Crystal; Symmetry; System; Method; Lattice thermal conductivity [W/(m K)]; Isotopically pure lattice thermal conductivity [W/(m K)]; Lattice thermal conductivity in 100 nm grains [W/(m K)]; Lattice thermal diffusivity [mm²/s]; Isochoric heat capacity [MJ/(m³ K)]; Heat capacity weighted anharmonic linewidth percent of frequency
MgCaBaSbP; Cmc2_1; absolute temperature 600 K; r2SCAN+rVV10; 1.4; 1.4; 1.1; 1.0; 1.36; 3.1